Calculated properties

According to r2SCAN+D4, LiAuCl2 (R-3m) has a formation enthalpy of -1.20 eV per atom.